Computed values

Within optB88-vdW, Ti4S6TeSe (space group Cm) (remark: doubtful: it includes the strain energy of another functional's geometry) is found to have an enthalpy of mixing ΔH_mix from the Pm end members Ti2S3Se and Ti2S3Te of 2.797 meV/atom.